First-principles data

According to MACE-MPA-0 (machine-learned potential), the (001) surface of lakargiite (CaZrO3) (5.6 Å film) has a surface energy σ of 1.03 J/m2.